[r2SCAN meta-GGA] tetragonal In1 Pd4 Sc3 (space group P4/mmm): Sc–Pd nearest-neighbor distance = 2.81 Å, Pd–In nearest-neighbor distance = 2.87 Å
[r²SCAN+rVV10] rhombohedral CdI₂ (cadmium diiodide) (space group R3̄m): effective mass of electrons = 0.60 m_e
[r²SCAN+U] monoclinic O4 V1 Zr1 (space group P2₁/c): Neel temperature = 38 K, magnetic transition temperature from mean-field theory (MFT) = 59 K, Weiss constant θ = 50 K, bandwidth of spin-wave excitations = 58 meV, largest spin-wave velocity = 3.6 km/s, min. magnon speed = 1.8 km/s
[HSE06 hybrid DFT] orthorhombic Cl1 La1 O4 W1 (space group Pnma): calculated electronic band gap = 4.73 eV